Simulation summary

When Mn2CuGa (space group F-43m) is calculated with DFT-LDA, the density of states within about 0.2 eV of the Fermi level is 0.554 states/eV per atom, the mean Fermi velocity is 1.752 10⁵ m/s, the spin polarisation near the Fermi level is -42.10 % and the largest spin moment on one atom is 2.300 μB.
When GdCoIn5 (space group P4/mmm) is calculated with PBEsol+DMFT, the largest lasting moment of a d shell in the paramagnet is 0.118 μB, the largest instantaneous moment of a d shell is 1.374 μB and the mass enhancement of the quasiparticles is 1.168.
When LaAgC (space group P4/nmm) is calculated with MACE-MPA-0 (machine-learned potential), the volume is 22.0 Å³ per atom.
We ran BLYP on CaCuO2 (space group P4/mmm) (+1.8% shear strain between [001] and [100]) and found that its density of states within about 0.2 eV of the Fermi level is 0.191 states/eV per atom, its mean Fermi velocity is 6.382 10⁵ m/s, its energy relative to the unstrained cell is 0.418 meV/atom and its shear stress is 0.588 GPa.
We ran DFT (PBEsol) on Sn4PbSe5 (space group I4/m) (-1.2% strain applied along the [100] axis) and found that its volume is 26.6 Å³ per atom.
We ran DFT (PBEsol) on MnPd4Au (space group P-1) and found that its lattice constant a is 3.862 Å, its lattice constant b is 4.780 Å, its lattice constant c is 5.549 Å, its density is 12.68 g/cm³ and its mean distance to the nearest neighbour is 2.719 Å.
We ran PET-OMAD-S (machine-learned potential) on TaNbRu2Cu4 (space group Pmm2) (+1% strain applied along the [001] axis) and found that its energy relative to the unstrained cell is 0.590 meV/atom and its uniaxial stress, positive in tension is 1.427 GPa.
We ran hybrid DFT (HSE06) on Zn5In2S8 (space group I-4m2) (+1.6% strain applied along the [110] axis) and found that its lattice constant a is 7.768 Å, its lattice constant c is 10.95 Å, its density is 4.088 g/cm³, its mean distance to the nearest neighbour is 2.347 Å, its shortest distance from S to its first shell of neighbours is 2.314 Å and its longest distance from S to its first shell of neighbours is 2.513 Å.
When C16H22O8 (space group P-1) is calculated with rVV10, the formation energy is -0.45 eV per atom.
When CoFeAs (space group P4/nmm) is calculated with DFT (r2SCAN), the formation energy is -0.02 eV per atom.
We ran DFT (PBEsol) on AuCd2 (space group Immm) and found that its lowest optical phonon at the zone centre (negative if imaginary) is 90.78 cm⁻¹.
We ran GFN1-xTB (tight binding) on 4H-Ag (space group P6_3/mmc) (-2% strain applied along the [11-20] axis) and found that its energy relative to the unstrained cell is 2.595 meV/atom and its uniaxial stress, positive in tension is -2.266 GPa.